First-principles data

Within r²SCAN, an O vacancy near the interface of amorphous HfO2 on amorphous In3GaZn2O8 (1.2 Å into the amorphous In3GaZn2O8 from interface 1) (remark: one site in one model; shallow levels aren't counted; the defect moves or rebonds away from this site; a lower structure may be missing) is found to have a Fermi-level-independent charge state in the band gap of amorphous In₃GaZn₂O₈ of 2 e.